DFT results

Task: estimate the HSE result for aluminum (R-3m) (external pressure of 5 GPa) (remark: doubtful: it includes the strain energy of another functional's geometry).
Answer: enthalpy relative to the bcc phase -88.54 meV atom⁻¹